Simulation summary

- β-Si3N4(0001) with 6.0 NH2 and 6.0 NH per nm², N atom (in CH5InN; bonded to 2 H and In; accepting 2 H bonds from N) of the adsorbed product of the step N-InMe2* + NH3 → N-InMe(NH2)* + CH4 (earlier: InMe3 binds at N-H and loses Me as CH4), coverage 0.67 per nm²: r2SCAN+rVV10 (remark: the product may have lower forms) bond length N-H 1.02 Å, bond length N-In 2.12 Å, shortest hydrogen-bond length from H to its acceptor (accepted from N) 1.84 Å, height above the adsorbate-free surface's top heavy atom 1.1 Å